We ran r2SCAN ΔSCF on r2SCAN+rVV10 geometries on a surface Ir atom (bonded to 9 Ir, and to Ga of the adsorbate; level with the adsorbate-free surface's top heavy atom; one of 2 alike) beside reacted GaCl3 (split into Cl2Ga (on Ir) and Cl (on Ir)) on clean Ir(111) surface (coverage 0.98 × 10¹⁴ cm⁻²) (remark: its lab check passed, but had no case like this; other products may be lower) and found that its core-level Ir 4f7/2 binding energy (from the Fermi level, calibrated to one measured line) is 60.25 eV, its core-level Ir 4f7/2 binding-energy shift (relative to the substrate's own line) is -0.56 eV, its initial-state part of the Ir 4f7/2 shift (relative to the substrate's own line) is -0.64 eV and its final-state (screening) part of the Ir 4f7/2 shift (relative to the substrate's own line) is 0.08 eV.